Task: estimate the PBEsol result for the (110) surface of HgMgS2 (space group P4/mmm) (10.7 Å film).
Answer: surface formation energy 0.34 J/m^2

Q: What does SevenNet-l3i5 (machine-learned potential) give for the (001) surface of MgZnO2 (space group I41/amd) (10.6 Å film)?
A: The surface formation energy is 0.68 J/m^2.

Task: estimate the PBE result for a (100)-oriented LiCu3 surface (space group I4/mmm) (7.3 Å thick layer).
Answer: surface formation energy 1.10 J/m^2

Task: estimate the PET-OMAD-S (machine-learned potential) result for a (11-20)-oriented CdSnAs2 surface (space group R-3m) (4.0 Å thick layer).
Answer: surface formation energy 0.39 J/m^2

In the lab, Pd (fcc, Fm-3m) shows a mean surface energy of 2.1 J/m².
Q: What does r²SCAN+SOC give for the (111) surface of Pd (space group Fm-3m) (17.9 Å film) (remark: doubtful: it includes the strain energy of another functional's geometry)?
A: The surface formation energy is 1.59 J/m^2.

Q: What does r²SCAN+rVV10 give for the (100) surface of Fe2PtPd (space group I4/mmm) (5.7 Å film) (remark: doubtful: it includes the strain energy of another functional's geometry)?
A: The surface formation energy is 2.41 J/m^2.

Q: What does PBE give for a (11-20)-oriented In3As2Sb surface (space group P3m1) (6.6 Å thick layer) (remark: doubtful: it includes the strain energy of another functional's geometry)?
A: The surface formation energy is 0.44 J/m^2.

Task: estimate the PBEsol result for the (11-20) surface of SiC2 (space group P-3m1) (8.7 Å film).
Answer: surface formation energy 1.88 J/m^2

Measurements on Ag (Fm-3m) find a mean surface energy of 1.14 J/m² (crystal-vapor).
Task: estimate the LDA result for a (111)-oriented fcc Ag surface (9.6 Å thick layer).
Answer: surface formation energy 1.33 J/m^2

Q: What does r2SCAN give for a (0001)-oriented α-Ga2O3 surface (11.2 Å thick layer)?
A: The surface formation energy is 1.27 J/m^2.

Task: estimate the EAM (force field) result for a (010)-oriented CuAl3 surface (space group C2/m) (5.6 Å thick layer).
Answer: surface formation energy 1.27 J/m^2

Task: estimate the PET-MAD-S 1.6 (machine-learned potential) result for a (010)-oriented CsRb surface (space group P21/m) (8.4 Å thick layer).
Answer: surface formation energy 0.06 J/m^2

Q: What does PBEsol give for the (101) surface of Bi2O2Se (space group I4/mmm) (7.5 Å film) (remark: doubtful: it includes the strain energy of another functional's geometry)?
A: The surface formation energy is 0.68 J/m^2.

Task: estimate the r2SCAN result for a (0001)-oriented BaPb3 surface (space group R-3m) (5.7 Å thick layer) (remark: doubtful: it includes the strain energy of another functional's geometry).
Answer: surface formation energy 0.32 J/m^2

Task: estimate the r2SCAN result for the (100) surface of SrAgNiAs2 (space group I-4m2) (4.3 Å film) (remark: doubtful: it includes the strain energy of another functional's geometry).
Answer: surface formation energy 0.69 J/m^2

Q: What does r2SCAN give for the (110) surface of HfMoN2O2 (space group C2/m) (11.2 Å film) (remark: doubtful: the cells may differ in a second way, such as a distortion that only some of them made, so their differences needn't come from the stated change)?
A: The surface formation energy is 0.60 J/m^2.

Q: What does LDA give for a (010)-oriented InGa4As3Sb2 surface (space group Cm) (4.2 Å thick layer) (remark: doubtful: it includes the strain energy of another functional's geometry)?
A: The surface formation energy is 0.56 J/m^2.

Task: estimate the PBEsol result for a (110)-oriented InAlN2 surface (space group I-42d) (8.3 Å thick layer).
Answer: surface formation energy 1.94 J/m^2

Q: What does PBEsol give for a (101)-oriented Pt2Si surface (space group I4/mmm) (13.1 Å thick layer)?
A: The surface formation energy is 1.52 J/m^2.

Q: What does PBEsol give for a (110)-oriented BaGe5 surface (space group Imma) (4.2 Å thick layer)?
A: The surface formation energy is 0.50 J/m^2.

Q: What does PBE+D3(BJ) give for a (010)-oriented CdSb surface (space group Pbca) (8.2 Å thick layer) (remark: doubtful: it includes the strain energy of another functional's geometry)?
A: The surface formation energy is 0.61 J/m^2.

Task: estimate the SevenNet-l3i5 (machine-learned potential) result for a (110)-oriented cubic Cs3AlF6 surface (9.8 Å thick layer).
Answer: surface formation energy 0.30 J/m^2

Q: What does PBEsol give for the (11-20) surface of SrZrO2 (space group R3m) (7.3 Å film)?
A: The surface formation energy is 0.48 J/m^2.

Q: What does MACE-MPA-0+D3(BJ) (machine-learned potential) give for a (010)-oriented monoclinic HfO2 surface (5.2 Å thick layer)?
A: The surface formation energy is 2.77 J/m^2.

Q: What does PBE give for a (10-10)-oriented wurtzite ZnO surface (space group P63mc) (8.5 Å thick layer)?
A: The surface formation energy is 0.83 J/m^2.

Q: What does LDA give for a (100)-oriented In3Ga2As5 surface (space group I-4m2) (6.4 Å thick layer) (remark: doubtful: it includes the strain energy of another functional's geometry)?
A: The surface formation energy is 0.72 J/m^2.

Task: estimate the PBE result for the (101) surface of phi-AgIn2 (space group I4/mcm) (11.1 Å film).
Answer: surface formation energy 0.45 J/m^2

Q: What does PBE give for a (001)-oriented SrSi2 surface (space group P4132) (8.2 Å thick layer)?
A: The surface formation energy is 0.83 J/m^2.

Q: What does PET-OMAD-S (machine-learned potential) give for the (100) surface of K2Na3Cl5 (space group I4/mmm) (6.3 Å film)?
A: The surface formation energy is 0.28 J/m^2.

Q: What does PBE give for the (010) surface of AuCuSn8 (space group C222) (11.8 Å film)?
A: The surface formation energy is 0.31 J/m^2.

Q: What does PET-OMat-S (machine-learned potential) give for the (001) surface of CoNiSi4 (space group C2/m) (12.9 Å film)?
A: The surface formation energy is 1.59 J/m^2.

Task: estimate the PBE result for the (010) surface of Pb3Se2Te (space group P21/m) (8.8 Å film) (remark: doubtful: it includes the strain energy of another functional's geometry).
Answer: surface formation energy 0.23 J/m^2